1. AlF₆LiSr (LiSAF): r2SCAN shifted to the HSE06 gap onset of direct absorption at 1 per μm 10.00 eV, theoretical onset above band gap 0.25 eV, onset of direct absorption at 10 per μm 10.45 eV, direct absorption at 589 nm 0.00 per μm, efficiency of an ideal solar cell 0.5 μm thick by direct absorption 0.0 %
2. Rb3PO4 (space group Pnma): r2SCAN shifted to the HSE06 gap onset of direct absorption at 1 per μm 6.36 eV, theoretical onset above band gap 0.93 eV, onset of direct absorption at 10 per μm 7.01 eV, direct absorption at 589 nm 0.00 per μm, efficiency of an ideal solar cell 0.5 μm thick by direct absorption 0.0 %